Calculated properties

As3Be2PSn2 (space group C2, monoclinic), under biaxial strain of +1.5% in the (001) plane / r²SCAN / total energy per atom referenced to zero strain: 4.275 meV/atom / ⟨σ_∥⟩ (tension positive): 2.066 GPa
Mg3Cd3Se5Te (space group P3m1), -0.8% uniaxial strain along [0001] / r²SCAN / total energy per atom referenced to zero strain: 0.318 meV/atom / uniaxial stress σ (positive in tension): -0.443 GPa
ZnGeN2 (space group I-42d), -0.5% biaxial strain in the (001) plane / GGA-PBEsol / total energy per atom referenced to zero strain: 0.540 meV/atom / ⟨σ_∥⟩ (tension positive): -1.172 GPa
AlGaN2 (space group R-3m, rhombohedral), +4.5% shear, axes [0001] and [1-100] / r²SCAN / total energy per atom referenced to zero strain: 8.781 meV/atom / τ: 7.071 GPa
LiPSr (space group P-6m2, hexagonal), under biaxial strain of +1.2% in the (11-20) plane / SG4 / total energy per atom referenced to zero strain: 1.860 meV/atom / ⟨σ_∥⟩ (tension positive): 1.218 GPa
Hg2SSe3Te2 (space group Cm, monoclinic), under biaxial strain of +0.75% in the (001) plane / r²SCAN+D3(BJ) / total energy per atom referenced to zero strain: 0.977 meV/atom / ⟨σ_∥⟩ (tension positive): 0.765 GPa
Cs2O2S2W (space group C2/c, monoclinic), under biaxial strain of -0.75% in the (001) plane / r²SCAN / total energy per atom referenced to zero strain: 0.325 meV/atom / ⟨σ_∥⟩ (tension positive): -0.239 GPa
Hg2InKSe4 (space group I222, orthorhombic), +3% shear, axes [100] and [010] / r²SCAN / total energy per atom referenced to zero strain: 1.209 meV/atom / τ: 0.411 GPa